First-principles data

According to LAK on r²SCAN geometries, an O atom (bonded to 3 Ga; 3.73 Å from the defect) at interstitial H (charge +1; as a hydroxyl; nearest metals Ga at 2.4 Å, Ga at 2.4 Å, Ga at 2.7 Å, Ga at 2.7 Å and Ga at 2.7 Å) in a-Ga2O3 (remark: such values missed their lab check; a learned potential made the glass) has a ¹⁷O NMR quadrupolar coupling parameter C_Q of 4.82 MHz.

At the r²SCAN with semicore states level, an O atom (bonded to 1 In and 3 Zn at 1.94 to 2.25 Å) in amorphous In-Ga-Zn oxide (In:Ga:Zn = 1:1:2) (defect-free, quenched sample 1) (remark: such values missed their lab check; a learned potential made the glass) shows a ¹⁷O NMR quadrupolar coupling parameter C_Q of 0.92 MHz.

At the LAK on r²SCAN geometries level, an O atom (bonded to 3 In and 1 Zn at 1.98 to 2.24 Å) in amorphous oxide with a metal composition of In:Ga:Zn = 3:1:2 (defect-free, melt-quenched sample 2) (remark: such values missed their lab check; a learned potential made the glass) shows a ¹⁷O NMR quadrupolar coupling parameter C_Q of 2.22 MHz.

At the LAK on r²SCAN geometries level, an O atom (bonded to 1 In, 1 Ga and 2 Zn; 2.36 Å from the defect) at interstitial H (charge +1; as a hydroxyl; nearest metals Ga at 2.4 Å, Zn at 2.5 Å, Zn at 2.6 Å, In at 2.9 Å and Zn at 2.9 Å) in a-InGaZnO4 obtained at a quenching rate of 270 K ps⁻¹ (remark: such values missed their lab check; a learned potential made the glass; includes a lasting rearrangement of the glass) shows a ¹⁷O NMR quadrupolar coupling parameter C_Q of 3.39 MHz.

According to LAK on r²SCAN geometries, an O atom (bonded to 1 In, 1 Ga and 1 Zn; 3.06 Å from the defect) at an O vacancy holding two H (charge 0; as two H on metals; the missing O was bonded to 1 In, 2 Ga and 1 Zn; nearest metals Ga at 1.8 Å, Ga at 2.1 Å, In at 2.1 Å, Zn at 2.6 Å and Zn at 3.6 Å) in amorphous oxide with a metal composition of In:Ga:Zn = 1:2:1 (remark: such values missed their lab check; a learned potential made the glass) has a ¹⁷O NMR quadrupolar coupling parameter C_Q of 4.71 MHz.

At the r²SCAN level, an O atom (bonded to 3 In and 1 Zn at 2.06 to 2.21 Å) in amorphous oxide with a metal composition of In:Ga:Zn = 4:2:3 (defect-free, melt-quenched sample 5) (remark: such values missed their lab check; a learned potential made the glass) shows a ¹⁷O NMR quadrupolar coupling parameter C_Q of -1.98 MHz and an asymmetry parameter η of the electric field gradient tensor of 0.05.

According to HSE06 on r²SCAN geometries, an O atom (bonded to 1 In and 2 Ga; 2.37 Å from the defect) at an O vacancy (charge +2; the missing O was bonded to 1 In and 2 Ga; nearest metals In at 2.1 Å, Ga at 2.3 Å, Ga at 2.5 Å, Ga at 2.6 Å and Ga at 3.5 Å) in amorphous oxide with a metal composition of In:Ga:Zn = 2:3:1 (remark: such values missed their lab check; a learned potential made the glass) has a ¹⁷O NMR quadrupolar coupling parameter C_Q of 5.92 MHz.

According to r²SCAN, an O atom (bonded to 1 In, 1 Ga and 2 Zn; 2.80 Å from the defect) at an O vacancy holding one H (charge -1; as H on metal; the missing O was bonded to 2 In and 1 Ga; nearest metals In at 1.9 Å, Ga at 2.1 Å, In at 2.3 Å, Zn at 2.7 Å and Zn at 3.2 Å) in amorphous In-Ga-Zn oxide (In:Ga:Zn = 2:1:1) (remark: such values missed their lab check; a learned potential made the glass; it may ionize in a larger cell; metals trap two of the electrons, and in HSE06 such forms are almost never as stable as charge +1; the sign means little, as η is near 1) has a ¹⁷O NMR quadrupolar coupling parameter C_Q of -0.97 MHz and an asymmetry parameter η of the electric field gradient tensor of 0.91.

According to HSE06 on r²SCAN geometries, an O atom (bonded to 1 In, 1 Ga and 2 Zn; 3.90 Å from the defect) at interstitial H (charge -1; as H on metal; nearest metals Zn at 1.8 Å, In at 1.8 Å, Ga at 2.5 Å, Ga at 3.1 Å and In at 3.2 Å) in amorphous oxide with a metal composition of In:Ga:Zn = 2:2:1 (remark: such values missed their lab check; a learned potential made the glass; usually not the lowest form at this charge) has a ¹⁷O NMR quadrupolar coupling parameter C_Q of -2.41 MHz.

At the r²SCAN level, an O atom (bonded to 1 In and 3 Zn; 3.91 Å from the defect) at interstitial H (charge -1; as a hydroxyl; nearest metals Zn at 2.3 Å, Zn at 2.3 Å, In at 2.5 Å, Zn at 2.6 Å and Zn at 2.6 Å) in amorphous In-Zn oxide (In:Zn = 1:5) (remark: such values missed their lab check; a learned potential made the glass; it may ionize in a larger cell; metals trap two of the electrons, and in HSE06 such forms are almost never as stable as charge +1; includes a lasting rearrangement of the glass; the sign means little, as η is near 1) shows a ¹⁷O NMR quadrupolar coupling parameter C_Q of -1.42 MHz and an asymmetry parameter η of the electric field gradient tensor of 0.98.

According to r²SCAN, an O atom (bonded to 2 In and 2 Zn; 2.42 Å from the defect) at an O vacancy holding two H (charge +2; as one H on metal and a hydroxyl; the missing O was bonded to 1 In and 3 Zn; nearest metals Zn at 1.8 Å, In at 2.0 Å, Zn at 2.4 Å, Zn at 2.4 Å and In at 3.6 Å) in amorphous oxide with a metal composition of In:Ga:Zn = 5:1:6 (remark: such values missed their lab check; a learned potential made the glass; includes a lasting rearrangement of the glass) has a ¹⁷O NMR quadrupolar coupling parameter C_Q of -3.10 MHz and an asymmetry parameter η of the electric field gradient tensor of 0.23.

According to LAK on r²SCAN geometries, an O atom (bonded to 3 In and 1 Zn; 3.98 Å from the defect) at an O vacancy (charge +2; the missing O was bonded to 3 In and 1 Ga; nearest metals Ga at 1.6 Å, In at 2.1 Å, In at 2.5 Å, In at 2.8 Å and In at 3.3 Å) in amorphous oxide with a metal composition of In:Ga:Zn = 4:1:1 (remark: such values missed their lab check; a learned potential made the glass) has a ¹⁷O NMR quadrupolar coupling parameter C_Q of 2.14 MHz.

At the LAK on r²SCAN geometries level, an O atom (bonded to 3 Ga; 2.34 Å from the defect) at an O vacancy (charge +2; the missing O was bonded to 3 Ga and 1 Zn; nearest metals Ga at 2.1 Å, Ga at 2.3 Å, Ga at 2.8 Å, Zn at 2.9 Å and Ga at 3.1 Å) in amorphous Ga-Zn-O with Ga:Zn = 5:1 (remark: such values missed their lab check; a learned potential made the glass; includes a lasting rearrangement of the glass) shows a ¹⁷O NMR quadrupolar coupling parameter C_Q of 5.42 MHz.

At the HSE06 on r²SCAN geometries level, an O atom (bonded to 3 In and 1 Zn; 3.22 Å from the defect) at an O vacancy (charge 0; the missing O was bonded to 2 In and 2 Zn; nearest metals Zn at 1.7 Å, In at 1.8 Å, In at 2.1 Å, Zn at 2.9 Å and Zn at 3.5 Å) in amorphous In-Zn-O with In:Zn = 1:2 (remark: such values missed their lab check; a learned potential made the glass; it may ionize in a larger cell; the sign means little, as η is near 1) shows a ¹⁷O NMR quadrupolar coupling parameter C_Q of 1.98 MHz.

At the LAK on r²SCAN geometries level, an O atom (bonded to 2 In and 2 Zn at 2.05 to 2.18 Å) in amorphous In-Zn-O with In:Zn = 1:3 (defect-free, melt-quenched sample 1) (remark: such values missed their lab check; a learned potential made the glass) shows a ¹⁷O NMR quadrupolar coupling parameter C_Q of -1.91 MHz.

At the LAK on r²SCAN geometries level, an O atom (bonded to 3 In and 1 Ga; 3.51 Å from the defect) at an O vacancy (charge +2; the missing O was bonded to 4 In; nearest metals In at 2.1 Å, In at 2.4 Å, In at 2.6 Å, In at 2.6 Å and Zn at 3.4 Å) in amorphous In-Ga-Zn oxide (In:Ga:Zn = 10:1:1) (remark: such values missed their lab check; a learned potential made the glass; the sign means little, as η is near 1) shows a ¹⁷O NMR quadrupolar coupling parameter C_Q of -2.09 MHz.

At the HSE06 on r²SCAN geometries level, an O atom (bonded to 1 Ga and 3 Zn at 1.87 to 2.14 Å) in amorphous oxide with a metal composition of In:Ga:Zn = 1:1:4 (defect-free, melt-quenched sample 1) (remark: such values missed their lab check; a learned potential made the glass) shows a ¹⁷O NMR quadrupolar coupling parameter C_Q of 2.82 MHz.

According to LAK on r²SCAN geometries, an O atom (bonded to 2 Ga and 1 Zn; 3.14 Å from the defect) at an O vacancy (charge +2; the missing O was bonded to 2 Ga and 2 Zn; nearest metals Ga at 2.5 Å, Zn at 2.6 Å, Zn at 3.0 Å, Ga at 3.1 Å and Zn at 3.1 Å) in amorphous Ga-Zn-O with Ga:Zn = 1:1 (remark: such values missed their lab check; a learned potential made the glass) has a ¹⁷O NMR quadrupolar coupling parameter C_Q of 4.35 MHz.

At the r²SCAN level, an O atom (bonded to 1 In, 1 Ga and 1 Zn; 3.19 Å from the defect) at an O vacancy (charge +2; the missing O was bonded to 1 In, 1 Ga and 1 Zn; nearest metals Zn at 2.3 Å, Ga at 2.7 Å, In at 3.0 Å, In at 3.1 Å and Ga at 3.4 Å) in amorphous oxide with a metal composition of In:Ga:Zn = 2:1:2 (remark: such values missed their lab check; a learned potential made the glass; the sign means little, as η is near 1) shows a ¹⁷O NMR quadrupolar coupling parameter C_Q of 5.22 MHz and an asymmetry parameter η of the electric field gradient tensor of 0.90.

At the HSE06 on r²SCAN geometries level, an O atom (bonded to 3 Ga; 3.57 Å from the defect) at interstitial H (charge -1; as a hydroxyl; nearest metals Ga at 2.4 Å, Ga at 2.7 Å, In at 2.7 Å, Ga at 2.9 Å and Ga at 3.6 Å) in amorphous In-Ga-O with In:Ga = 1:5 (remark: such values missed their lab check; a learned potential made the glass; metals trap two of the electrons, and in HSE06 such forms are almost never as stable as charge +1; includes a lasting rearrangement of the glass) shows a ¹⁷O NMR quadrupolar coupling parameter C_Q of 4.57 MHz.

At the r²SCAN level, an O atom (bonded to 1 In, 1 Ga and 2 Zn at 1.85 to 2.12 Å) in amorphous In-Ga-Zn oxide (In:Ga:Zn = 1:3:6) (defect-free, quenched sample 2) (remark: such values missed their lab check; a learned potential made the glass) shows a ¹⁷O NMR quadrupolar coupling parameter C_Q of 2.24 MHz and an asymmetry parameter η of the electric field gradient tensor of 0.84.

At the LAK on r²SCAN geometries level, an O atom (bonded to 4 In at 2.12 to 2.27 Å) in a-In2O3 (defect-free, melt-quenched sample 1) (remark: such values missed their lab check; a learned potential made the glass) shows a ¹⁷O NMR quadrupolar coupling parameter C_Q of 2.31 MHz.

At the r²SCAN with semicore states level, an O atom (bonded to 3 Ga at 1.83 to 1.89 Å) in amorphous In-Ga oxide (In:Ga = 1:2) (defect-free, quenched sample 2) (remark: such values missed their lab check; a learned potential made the glass) shows a ¹⁷O NMR quadrupolar coupling parameter C_Q of 5.55 MHz.

According to LAK on r²SCAN geometries, an O atom (bonded to 3 Ga; 3.70 Å from the defect) at interstitial H (charge -1; as a hydroxyl; nearest metals Ga at 2.5 Å, Zn at 2.5 Å, Ga at 2.6 Å, In at 3.0 Å and Zn at 3.4 Å) in amorphous oxide with a metal composition of In:Ga:Zn = 1:3:2 (remark: such values missed their lab check; a learned potential made the glass; metals trap two of the electrons, and in HSE06 such forms are almost never as stable as charge +1) has a ¹⁷O NMR quadrupolar coupling parameter C_Q of 5.73 MHz.

According to LAK on r²SCAN geometries, an O atom (bonded to 3 In and 1 Zn; 3.02 Å from the defect) at an O vacancy holding two H (charge 0; as two H on metals; the missing O was bonded to 2 In and 2 Zn; nearest metals Zn at 1.9 Å, In at 2.2 Å, Zn at 2.5 Å, In at 2.5 Å and Zn at 3.0 Å) in amorphous oxide with a metal composition of In:Ga:Zn = 3:1:1 (remark: such values missed their lab check; a learned potential made the glass) has a ¹⁷O NMR quadrupolar coupling parameter C_Q of -2.10 MHz.

At the HSE06 on r²SCAN geometries level, an O atom (bonded to 3 In at 2.05 to 2.18 Å) in amorphous In-Zn-O with In:Zn = 5:1 (defect-free, melt-quenched sample 2) (remark: such values missed their lab check; a learned potential made the glass) shows a ¹⁷O NMR quadrupolar coupling parameter C_Q of 4.45 MHz.

According to HSE06 on r²SCAN geometries, an O atom (bonded to 1 In and 2 Ga; to 2 In and 2 Ga without the defect; 2.55 Å from the defect) at an O vacancy holding one H (charge -1; as H on metal; the missing O was bonded to 1 In and 2 Ga; nearest metals In at 1.5 Å, Ga at 1.7 Å, Ga at 2.7 Å, Ga at 3.5 Å and In at 3.7 Å) in amorphous In-Ga-O with In:Ga = 1:1 (remark: such values missed their lab check; a learned potential made the glass; metals trap two of the electrons, and in HSE06 such forms are almost never as stable as charge +1; the sign means little, as η is near 1) has a ¹⁷O NMR quadrupolar coupling parameter C_Q of 4.32 MHz.